DFT results

Calculations on an O atom (bonded to 2 Ga and 1 Zn; 2.95 Å from the defect) at an O vacancy holding two H (charge 0; as two H on metals; the missing O was bonded to 1 In and 2 Ga; nearest metals Ga at 1.6 Å, In at 2.2 Å, Ga at 2.5 Å, Zn at 2.9 Å and Ga at 3.6 Å) in low-density amorphous InGaZnO4 (5.53 g/cm³) with HSE06 on r²SCAN geometries (remark: such values missed their lab check; a learned potential made the glass) yield a ¹⁷O quadrupole coupling C_Q (eQV_zz/h) of 5.55 MHz.